Formula  Case  Theory  Remark  Initial-state ΔBE(O 1s) vs. the O mean in the defect-free film [eV]  Initial-state oxygen 1s core-electron binding energy minus that of the same atom without the defect [eV]
InGaZnO$_{4}$ with an amorphous structure  O atom (bonded to 1 Ga and 2 Zn; 2.90 Å from the defect) at an O vacancy holding one H (charge +1; as H on metal; the missing O was bonded to 1 In and 3 Zn; nearest metals Zn at 1.8 Å, Zn at 2.0 Å, In at 2.2 Å, Zn at 2.6 Å and Ga at 3.3 Å)  r2SCAN  not checked against measurements; a learned potential made the glass; without the cell's charged background, about 0.2 eV higher per unit of positive charge; with the core hole its sign may differ  0.01  0.35